DFT results

GGA-PBEsol gives Pd3Ni5 (Cmmm) a DOS near EF (about ±0.4 eV) of 1.508 states/eV per atom, a spin polarization near the Fermi level of -59.82 % and a largest local magnetic moment (spin contribution) of 0.761 Bohr magnetons.
HSE gives a (001) thin film of yttrium oxide (about 13 Å thick, with Gd for the outermost Y) an IP of 4.43 eV.
GGA-PBEsol gives a Cu-on-Pd substitution (Cu_Pd) (site 3 of 4) in HfPd₉Zn₂ (#123) (1 in 18) an energy of substitution of -0.04 eV.
HSE predicts that the (100) face of zircon-type thulium vanadate (7.1 Å film) has a magnetization M of 0.33 μ_B/atom.